1. amorphous InGaZnO4, Ga atom (bonded to 4 O at 1.79 to 1.90 Å), defect-free, melt-quenched sample 3: r2SCAN (remark: such values missed their lab check; a learned potential made the glass) quadrupole interaction constant C_Q of the ⁷¹Ga nucleus -14.1 MHz, EFG asymmetry parameter η 0.77